PET-OMat-S (machine-learned potential) predicts that a neutral vacant N site (site 4 of 4) in Nb2Ti3CN4 in No. 8 (supercell size: 30 atoms, reference: pure elements) has a ΔEf of 2.25 eV.
DFT (LDA) predicts that neutral antisite Al on the Sc sublattice in ordered Sc0.75Al0.25N in No. 215 (32-atom simulation cell) has a computed maximum gap around the Fermi energy of 2.466 eV and a computed E_LUMO − E_HOMO of 2.466 eV.
DFT-PBEsol predicts that GaAgAuCo(110) surface in No. 99 (8.2 Å slab) has a computed energy gap of 0.00 eV.
DFT-PBEsol gives Co2Si(001) surface in No. 62 (13.9 Å slab) a ⟨dNN⟩ of 2.282 Å, a film thickness t from the outermost nuclear positions of 12.78 Å and a shortest interatomic contact of 2.217 Å.
WC predicts that Ga9NbTaZr in No. 8 (remark: doubtful: it includes the strain energy of another functional's geometry) has an excess enthalpy over a mechanical mixture of C2/m ZrTa2Ga9 and C2/m ZrNb2Ga9 of -0.449 meV atom⁻¹.
PET-MAD-S 1.6 (machine-learned potential) predicts that neutral antisite Sb on the Al sublattice in In3AlSbAs3 in No. 160 (supercell size: 32 atoms, reference: pure elements) has a ΔEf of 2.08 eV.
optB88-vdW predicts that zinc-blende Si0.5Ge0.5(110) surface (H-terminated 5.9 Å slab) has an IP of 4.84 eV.
TPSS predicts that GaBi2SbTe6 in No. 8 has a near-Fermi-level density of states (DOS, window half-width ≈ 0.4 eV) of 0.333 states/eV per atom.
DFT-PBEsol gives Cu2MnSn in Cmcm an a-axis length of 5.489 Å, a lattice parameter b of 9.613 Å, a lattice constant c of 4.305 Å, a calculated density of 8.794 g/cc, a ⟨dNN⟩ of 2.612 Å and a shortest interatomic contact of 2.547 Å.
rev-vdW-DF2 gives a 2D form of WNbSe4 in No. 8 (number of layers: 2) a near-Fermi-level density of states (DOS, window half-width ≈ 0.2 eV) of 0.568 states/eV per atom.
SevenNet-l3i5 (machine-learned potential) predicts that TaNbC2 in P-6m2 has a G_VRH of 139.6 GPa, a Hill Young's modulus EH of 361.9 GPa, an elastic tensor component C11 of 454.4 GPa, an elastic tensor component C12 of 193.6 GPa, an elastic tensor component C13 of 165.6 GPa and an elastic tensor component C33 of 756.6 GPa.
DFT-PBE gives L10 PtFe(101) surface (6.5 Å slab) a workfunction of 5.01 eV.
MACE-MPA-0 (machine-learned potential) gives a neutral vacant Ti site in Pt2TiSe6 in No. 164 (supercell size: 36 atoms, reference: pure elements) (remark: doubtful: it includes the strain energy of another functional's geometry) a ΔEf of 3.98 eV.
DFT-PBE predicts that the (110) surface of LiNiAl2 in Fm-3m (4.2 Å film) has a near-Fermi-level density of states (DOS, window half-width ≈ 0.2 eV) of 0.376 states/eV per atom.
TPSS gives L10 PtPd in No. 123 (remark: doubtful) a near-Fermi-level density of states (DOS, window half-width ≈ 0.4 eV) of 1.513 states/eV per atom.
DFT-PBEsol gives neutral antisite Si on the C sublattice (site 3 of 4) in C2Si in No. 156 (24-atom supercell under -1.2% (0001) biaxial strain ({111} of the parent cubic lattice)) a computed E_LUMO − E_HOMO of 0.000 eV.
SevenNet-0 (machine-learned potential) predicts that NiAs-type PbPt(10-10) surface (7.5 Å slab) has a surface energy σ of 0.49 J/m^2.
DFT-PBEsol gives Al2Ga3AsSb4(010) surface in No. 8 (4.3 Å slab) a surface energy σ of 0.51 J/m^2.
DFT-r2SCAN gives ordered Zr0.5Ti0.5Si2 in No. 13 an a-axis length of 4.913 Å, a lattice parameter b of 8.747 Å, a lattice constant c of 4.914 Å, a calculated density of 4.536 g/cc, a ⟨dNN⟩ of 2.567 Å and a conventional unit cell angle β of 119.3 degrees.
PET-OMat-S (machine-learned potential) gives neutral H at an interstitial site in Pt in No. 225 (supercell size: 27 atoms, reference: pure elements) a ΔEf of 0.49 eV.
PBE+D3 predicts that AlInCdO4 in No. 160 has an orientationally averaged effective hole mass (harmonic average) of 3.013 m_0.
DFT-PBE predicts that CdSc3(0001) surface in No. 194 (7.8 Å slab) has a near-Fermi-level density of states (DOS, window half-width ≈ 0.2 eV) of 2.048 states/eV per atom.
DFT-PBEsol predicts that Gd2O2Se in No. 139 has an a-axis length of 3.823 Å, a lattice constant c of 12.09 Å, a calculated density of 7.992 g/cc, a ⟨dNN⟩ of 2.447 Å and a shortest interatomic contact of 2.238 Å.
DFT-r2SCAN predicts that In2CS(11-20) surface in No. 160 (7.7 Å slab) has an IP of 5.04 eV.